DFT results

Calculations on the (11-20) surface of wurtzite MgS in P63mc (10.1 Å film) with GW (G₀W₀@r2SCAN) yield a calculated band gap of 5.80 eV.